Calculated properties

1. InAgSeS (I2_12_12_1): r2SCAN+rVV10 G-modulus 13 GPa, Young's modulus 37 GPa
2. RhSbAs (P2_1/c): DFT-r2SCAN mass per unit volume 8.41 g cm⁻³, decomposition energy ΔE_d (compound minus competing phases) -24 meV atom⁻¹, cohesive energy 4.18 eV/atom [measured: density 8.55 g/cm³ (arsenopyrite, 298 K)]